Computed values

Crystal, Symmetry, System, Theory, Result
GaInAs2, -, "recoiling In atom, CuAu-type ordered zincblende, As_4 first-neighbour shell, 144 atoms, T = 0 K, direction about 3° from [111] and 2° to the closest bond, passing 0.1 Å from the As atom 2.6 Å ahead, one MD run with a 10.9 eV recoil", r2SCAN molecular dynamics, E_kin of the PKA at 7.85 fs 10.20 eV; E_kin of the PKA at 10.57 fs 9.50 eV; E_kin of the PKA at 16.37 fs 6.99 eV; E_kin of the PKA at 23.47 fs 3.12 eV; E_kin of the PKA at 34.03 fs 0.41 eV; E_kin of the PKA at 49.33 fs 0.04 eV
gallium antimonide (GaSb), F-43m, "recoiling Sb atom, 144-atom simulation box at 0 K, one trajectory at recoil energy 14.3 eV, 4 bonded Ga neighbours, knock-on along [-0.2 -1 -0.57] at 29° to the direction towards one of them, Ga atom 2.3 Å forward along the recoil axis and 1.3 Å off it", r2SCAN molecular dynamics, E_kin of the PKA at 7.58 fs 13.62 eV; E_kin of the PKA at 10 fs 13.07 eV; E_kin of the PKA at 15.01 fs 11.44 eV; E_kin of the PKA at 23.38 fs 7.97 eV; E_kin of the PKA at 33.57 fs 5.51 eV; E_kin of the PKA at 52.34 fs 3.95 eV